Computed values

Calculations on a (100)-oriented slab of NiAu₂In (~8 Å thick ({110} of the parent tetragonal lattice), outermost In replaced by Sn) with HSE (remark: doubtful) yield a density of states within about 0.2 eV of the Fermi level of 0.289 states/eV per atom.
With DFT-LDA, we obtain for SrCaAg (#107) a density of states within about 0.2 eV of the Fermi level of 0.793 states/eV per atom and a mean Fermi velocity of 4.403 10⁵ m/s.